Simulation summary

Q: What does r2SCAN meta-GGA give for La2Co2Sn (Cmmm)?
A: The magnitude of e²qQ/h at the Co site is 34.6 MHz, the highest pure quadrupole resonance frequency of cobalt is 7.40 MHz, the main component Vzz of the EFG tensor at Sn is 10.3 ×10²¹ V/m² and the ηQ(Sn) is 0.35.

Q: What does r2SCAN meta-GGA give for Sc3Pd4In (R-3m, no. 166)?
A: The average Bader charge of Sc is 1.62 e, the average Bader charge of Pd is -1.27 e and the average Bader charge of In is 0.23 e.